DFT results

According to HSE06@PBE, a (001) slab of rock-salt sodium fluoride (6.9-Å-thick slab) has a calculated band gap of 7.68 eV. In the lab, bulk NaF (Fm-3m) shows a band gap of 11.5 eV.